Simulation summary

r2SCAN meta-GGA run on La4Pt9Rh3 (space group Pm-3m, #221), B_i center finished: binding energy (BE) of one additional B atom = 3.30 eV, volume change on inserting one B atom = 3.2 Å³, B-induced change in net cell magnetic moment (one atom added) = -5.87 Bohr magnetons
r2SCAN meta-GGA run on Cd3Pt5 (space group I4/mmm, #139), B_i center finished: binding energy (BE) of one additional B atom = 1.00 eV, volume change on inserting one B atom = 10.5 Å³, B-induced change in net cell magnetic moment (one atom added) = 0.00 Bohr magnetons
r2SCAN meta-GGA run on Hf4Pt9Rh3 (space group Pm-3m, #221), B_i center finished: binding energy (BE) of one additional B atom = 1.89 eV, volume change on inserting one B atom = 7.8 Å³, B-induced change in net cell magnetic moment (one atom added) = 0.00 Bohr magnetons
r2SCAN meta-GGA run on Hg3Pt5 (space group P4/mmm, #123), B_i center finished: binding energy (BE) of one additional B atom = 1.74 eV, volume change on inserting one B atom = 9.1 Å³
r2SCAN meta-GGA run on AgNa3Pd12 (space group Im-3m, #229), B_i center finished: binding energy (BE) of one additional B atom = 1.92 eV, volume change on inserting one B atom = 9.8 Å³
r2SCAN meta-GGA run on Ga3Pt5 (space group Cmmm, #65), B_i center finished: binding energy (BE) of one additional B atom = -0.73 eV, volume change on inserting one B atom = 20.7 Å³, B-induced change in net cell magnetic moment (one atom added) = 0.00 Bohr magnetons
r2SCAN meta-GGA run on Pd13Rh2Y5 (space group P4/mmm, #123), B_i center finished: binding energy (BE) of one additional B atom = 3.15 eV, volume change on inserting one B atom = 4.6 Å³, B-induced change in net cell magnetic moment (one atom added) = 2.95 Bohr magnetons
r2SCAN meta-GGA run on L1₂-ordered AgPd3, B_i center finished: binding energy (BE) of one additional B atom = 1.57 eV, volume change on inserting one B atom = 7.8 Å³, B-induced change in net cell magnetic moment (one atom added) = -2.61 Bohr magnetons